First-principles data

crystal & space group & system & functional & remark & result \\
\hline
LiSnYb & P-6m2 & on the lattice of LiYbPb & r²SCAN-L & - & density of states N(E) averaged over approximately EF ± 0.2 eV 0.442 states/eV per atom \\
RhAu4 & Immm & - & rVV10 & - & density of states N(E) averaged over approximately EF ± 0.2 eV 0.829 states/eV per atom \\
Pd2RuV & P4/mmm & - & HSEsol & - & density of states N(E) averaged over approximately EF ± 0.2 eV 0.556 states/eV per atom; average electron speed at the Fermi level 4.818 10⁵ m/s \\
AsSe5Zr4 & C2/m & - & optB86b-vdW & - & density of states N(E) averaged over approximately EF ± 0.2 eV 0.424 states/eV per atom \\
AlCuPtRu & F-43m & - & WC & doubtful & density of states N(E) averaged over approximately EF ± 0.2 eV 1.328 states/eV per atom; largest single-site spin moment (m_max) 0.000 μ_B \\
CePt2Zn3 & P6/mmm & -1% biaxial strain in the (0001) plane & PBEsol+SOC & - & density of states N(E) averaged over approximately EF ± 0.2 eV 1.396 states/eV per atom; largest single-site spin moment (m_max) 0.095 μ_B; magnitude of the largest atomic orbital magnetic moment 0.046 μ_B \\
HgSeSn2Te2 & I4/mmm & - & PBEsol & - & density of states N(E) averaged over approximately EF ± 0.2 eV 0.301 states/eV per atom \\
AsCoZr & P4/nmm & on the lattice of ZrIrAs & OFR2 & - & density of states N(E) averaged over approximately EF ± 0.2 eV 0.981 states/eV per atom \\
GaYZn & Imm2 & - & vdW-DF & - & density of states N(E) averaged over approximately EF ± 0.2 eV 0.631 states/eV per atom \\
MnCoZrSi2 & I-4m2 & - & HSE06 & - & density of states N(E) averaged over approximately EF ± 0.2 eV 0.203 states/eV per atom; spin polarization near the Fermi level 41.00 %; largest single-site spin moment (m_max) 3.392 μ_B \\
ordered Mg0.875Zn0.125 & P-6m2 & -0.5% uniaxial strain along [1-100] & r²SCAN & doubtful & density of states N(E) averaged over approximately EF ± 0.2 eV 0.285 states/eV per atom \\
AuGa4Pd3Sr2 & P-4m2 & - & r²SCAN & - & density of states N(E) averaged over approximately EF ± 0.2 eV 0.504 states/eV per atom \\